Computed values

* amorphous SiO2 with 4.1 OH groups/nm², Si atom (in C4H11O3Si; bonded to 3 O, and to O of the surface) of the adsorbed product of the step O-Si(OEt)3* + H2O → O-Si(OH)(OEt)2* + EtOH (earlier: Si(OEt)4 binds at O-H and loses OEt as EtOH), at a coverage of 0.69/nm²: PBEsol ΔSCF on r2SCAN+rVV10 geometries (remark: not checked against measurements; one small patch, and a learned potential made the glass; the surface is metastable, as it has a lower form; the product may have lower forms) core-level Si 2p3/2 binding-energy shift (relative to Si bonded to 4 O in gaseous Si(OEt)4) 0.59 eV
* reaction N2* → 2 N* on N/Ti-terminated TiN(100): rev-vdW-DF2 (remark: not checked against measurements) ΔE of reaction with adsorbates at infinite separation 2.48 eV
* complexation equilibrium [Cu(H2O)6]²⁺ + HO2⁻ ⇌ [Cu(HO2)(H2O)4]⁺ + 2 H2O in water, ligand, in any protonation state: peroxide: PBE0-D3(BJ)/SMD//B3LYP-D4 with 12 explicit outer waters (remark: the same calculation in ωB97M-V/SMD missed its lab check; the method's mean absolute error on like measurements is 2.2 log units) decadic logarithm of the complexation constant at 25 °C 9.1
* titanium disilicide [Fddd], Zn incorporated on the Si sublattice, lattice parameters ordered a < b < c: DFT (r2SCAN) ΔV_rel, 192-site supercell 3.9 Å3, distance from the point-defect atom to the closest silicon atom 2.53 Å, net atomic charge of the Zn defect atom from Bader analysis -0.19 e
* indium(III) phosphide, P antisite on the In site, lowest-energy structure taken separately for each charge: DD-r2SCAN E(+2/+1) - E_VBM 0.96 eV, dε(+2/+1)/dP, referenced to the VBM 18 meV/GPa, ∂(E_CBM − ε(+2/+1))/∂P 70 meV/GPa
* a 4-layer stack of MoSe2 in AbA BcB AbA BaB stacking, sites lettered from the bottom, anions in capitals: r2SCAN+rVV10 (remark: not checked against measurements) mean electrostatic potential at the atomic positions in layer 2 referenced to that in layer 1 (bottom layer counted first) -38.3 mV, areal density of electrons transferred upward from layer 1 to layer 2 1.41 ×10¹² cm⁻², mean electrostatic potential at the atomic positions in layer 3 referenced to that in layer 2 (bottom layer counted first) 46.3 mV, areal density of electrons transferred upward from layer 2 to layer 3 -1.53 ×10¹² cm⁻², mean electrostatic potential at the atomic positions in layer 4 referenced to that in layer 3 (bottom layer counted first) -6.9 mV, areal density of electrons transferred upward from layer 3 to layer 4 0.10 ×10¹² cm⁻²
* amorphous InGaZnO_x (In/Ga/Zn molar ratio 2/1/2), Zn atom (bonded to 4 O; 2.67 Å from the defect) at interstitial H (charge -1; as a hydroxyl; nearest metals In at 2.6 Å, Zn at 2.7 Å, In at 2.7 Å, In at 2.7 Å and In at 2.8 Å): DFT (r2SCAN) (remark: such values missed their lab check; a learned potential made the glass; it may ionize in a larger cell; metals trap two of the electrons, and in HSE06 such forms are almost never as stable as charge +1; includes a lasting rearrangement of the glass) ⁶⁷Zn quadrupole coupling C_Q (eQV_zz/h) -27.6 MHz, asymmetry η_Q of the quadrupole coupling tensor 0.67
* freestanding AlN thin film with (0001) orientation and 3 cation layers derived from the wurtzite structure (P63mc), 2×2 lateral cell of 33 Å², positive face decorated with OH⁻ and negative face with H⁺, 3 per face per cell: HSE06 on r2SCAN+rVV10 geometries (remark: this method missed its lab check; sensitive to the arrangement of H; the k-mesh can miss a band edge) bulk-based ionization potential (IP) of the positive polar face 5.95 eV, depth of the bulk valence band maximum below the vacuum level of the negative polar face 5.10 eV
* Al2Ca [Fd-3m], randomly placed Ca atoms on Al sites, 5.9 per 100 lattice sites, or 9% of the Al sites: DFT (PBEsol) typical Ca–Ca nearest-neighbor distance 3.40 Å, typical d_NN(Ca→Al) 3.25 Å, typical Al–Al nearest-neighbor distance 2.75 Å
* Pt5SiSb [P4/mmm], after r2SCAN structural relaxation: LAK + Boltzmann transport with a constant mean free path (remark: not checked against measurements) three-axis average of the transverse orbital MR at a field-mean free path product of 100 T nm 1.2 %, three-axis average of the transverse orbital MR at a field-mean free path product of 1000 T nm 35 %, orbital Δρ/ρ (B ∥ I, three-axis average, Bℓ = 100 T nm) 0.46 %, orbital Δρ/ρ (B ∥ I, three-axis average, Bℓ = 1000 T nm) 13 %
* La4C2Cl5 [Immm], r2SCAN-optimized geometry with lattice parameters a < b < c: hybrid DFT (HSE06) (remark: without dispersion, so weakly bound layers or chains may lie too far apart) mean Fermi velocity v_F 5.29 ×10⁵ m/s
* gas-phase ion-pair formation e⁻ + AlMe(OH) → AlMe⁺ + OH⁻ + e⁻: ωB97M-V//ωB97X-D3(BJ) (remark: not checked against measurements) 0 K thermochemical limit for the reaction 9.86 eV
* pair of neutral Na and Ta atoms in vacuum, lowest-energy state found, ratio of the interatomic potential to the unscreened nuclear repulsion: scalar-relativistic r2SCAN (remark: not checked against measurements; lacks spin-orbit coupling, which matters here) Coulomb screening factor for atoms 2.6 Å apart -0.000118
* amorphous Si3N4 with surface densities of 4.3 NH2 and 4.3 NH per nm², reaction NH2* + OctSH → C8H17S* + NH3 (OctSH = 1-octanethiol), cell footprint 2.33 nm², gas pressure set to 10 Pa: transition-state theory on rev-vdW-DF2//r2SCAN+rVV10 (remark: this method missed its lab check on sticking probabilities; its edge-sharing tetrahedra may be unusually reactive; one patch of a glass that a learned potential made; the slab has a lower form) Arrhenius activation energy of the surface reaction starting from the adsorbed state at 250 °C 1.09 eV, base-10 logarithm of the unimolecular rate constant from the adsorbed state in s⁻¹ at 250 °C 1.4, log10(k_rev/s⁻¹) at 250 °C 1.4, log10 of the probability of reaction per gas-surface collision at 250 °C -9.6
* niobium metal [Im-3m], Nb-site As at the energy barrier top for 1/2[1-11] shear on (110): PBEsol on r2SCAN geometries (remark: not checked against measurements) E_seg at the site nearest the fault plane, negative for binding -0.277 eV
* gaseous SiH(NiPr2), name: (diisopropylamido)hydridosilicon: ωB97M-V//ωB97X-D3(BJ) Si 3p component of the MO emptied upon vertical ionization 52 %, Si 3s component of the MO emptied upon vertical ionization 27 %, H 1s component of the MO emptied upon vertical ionization 14 %, root-mean-square orbital radius r_rms of the electron removed by vertical ionization 1.6 Å
* loss of one B atom from adsorbed BBB to the surface, forming B2* and B*, on Si-terminated MoSi2(112) in the tetragonal phase: harmonic transition-state theory on optB88-vdW//rev-vdW-DF2 (remark: the same calculation in rev-vdW-DF2 missed its lab check on barriers; the surface itself rearranges; an adsorbed atom has sunk below the surface; the saddle has no imaginary mode on a rigid slab; the barrier may be too low, as DFT didn't follow the whole path) lg(k_rev/s⁻¹) at 300 °C, site-normalised, unit coverages 5.4
* polar Pca2₁ phase of ZrO2 with 6.25 cat.% Y and compensating vacancies on 1.56% of O sites, (111) epitaxial film, -2% biaxial strain, alloy modeled by one Zr30Y2O63 SQS: DFT (LDA) (remark: not checked against measurements) calculated energy band gap (counting any defect levels) 3.3 eV
* aluminium oxide [R-3c], corundum prototype, stretched to equal strain along both in-plane axes of (10-10), perpendicular strain optimized: DFT (r2SCAN) smallest elastic wave modulus when biaxially strained by 6% 47.0 GPa, smallest elastic wave modulus when biaxially strained by 8% 3.0 GPa
* free-standing (101) slab of tetragonal (P42/nmc) HfO2 with 5 cation layers, hkl for a 3.6 × 3.6 × 5.2 Å cell, ε_biax = +3%, bare, symmetry enforced: r2SCAN+rVV10 (remark: not checked against measurements; keeps its phase only while its symmetry is held) bond length averaged over cation layer 1 as counted from each of the two surfaces 2.133 Å, bond length averaged over cation layer 2 as counted from each of the two surfaces 2.136 Å, bond length averaged over cation layer 3 as counted from each of the two surfaces 2.140 Å
* ionization of [Mg(NH3)(H2O)5]²⁺ in water to H⁺ and the conjugate base [Mg(NH3)(OH)(H2O)4]⁺: ωB97M-V/SMD//B3LYP-D4 with 12 explicit outer waters (remark: this method missed its lab check; the method's mean absolute error on like measurements is 1.6 log units) −log₁₀ K_a (T = 25 °C) 8.5, standard Gibbs free energy of reaction at 25 °C 48.8 kJ/mol
* Ta2O5 in non-crystalline form, reaction Ta-O + H2 → Ta-H + H-O of one molecule with one Ta-O bond, single representative site in the absence of the molecule, bond length 1.95 Å, bond angle 145° at O, nearest neighbors 6 O for the attacked Ta and 2 Ta for the leaving O: r2SCAN+rVV10 (remark: a learned potential made the glass) partial charge of the attacked tantalum from Bader analysis 3.03 e, QTAIM charge of the leaving O atom -1.16 e
* lead zirconate titanate 50/50 [R3m], Si incorporated on the Zr sublattice: DFT (r2SCAN) Bader charge on Si for defect charge state q = +2 3.30 e, Bader charge on Si for defect charge state q = 0 3.29 e
* gaseous W(NH3), name: amminetungsten: binary-encounter-Bethe (BEB) theory on Hartree-Fock orbitals with an ωB97M-V threshold (remark: not checked against measurements; Hartree-Fock's electronic state may differ from DFT's) Maxwellian electron-impact ionization rate coefficient at T_e = 2 eV 2.7e-15 m³/s, Maxwellian electron-impact ionization rate coefficient at T_e = 3 eV 1.1e-14 m³/s, Maxwellian electron-impact ionization rate coefficient at T_e = 5 eV 3.9e-14 m³/s, Maxwellian electron-impact ionization rate coefficient at T_e = 10 eV 1.2e-13 m³/s